chalcopyrite silver aluminum sulfide (I-42d), Bi_{Ag} defect, site fraction 1/8; optB88-vdW (remark: doubtful: it includes the strain energy of another functional's geometry); ΔE_sub 2.06 eV